DFT results

Formula, Symmetry, System, Method, Result
ordered Ga0.25Al0.75N, P-42m, "neutral V_Ga center, under -3% of biaxial strain in the (001) plane, 32-atom cell", DFT-PBEsol, cell spin magnetic moment 3 μB; maximum local spin moment 0.420 μB
CoNi, R-3m, "neutral Co vacancy, 32-atom cell, Ni-rich", DFT (r2SCAN), formation energy 1.7 eV
ordered Hf0.5Zr0.5O2, Pc, "neutral Cu_i center, 24-atom cell, from the pure elements", DFT-PBEsol, formation energy 4.2 eV
Tl2VCS(11-20) slab, P-6m2, 3.5 Å film, SevenNet-l3i5 (machine-learned potential), surface energy per unit area 0.7 J/m2